Calculated properties

Within r²SCAN+rVV10, Hg7MoAs6P6O (P1, no. 1) is found to have a shear modulus of 8 GPa and a Young's modulus of 21 GPa.
Within r2SCAN, tripotassium vanadate (K3VO4) (Pnma, no. 62) is found to have a shear modulus of 11 GPa and a Young's modulus of 29 GPa.
Within r2SCAN, SrLa2Ge2Si (Cmcm) is found to have a shear modulus of 39 GPa and a Young's modulus of 96 GPa.
Within r2SCAN, Ti4Sc2N5 (C2/m, no. 12) is found to have a shear modulus of 151 GPa and a Young's modulus of 368 GPa.